First-principles data

At the rVV10 level, a two-dimensional crystal of nickel(II) bromide in R-3m, No. 166 (3 ML) shows a cleaving energy of 0.31 J m-2.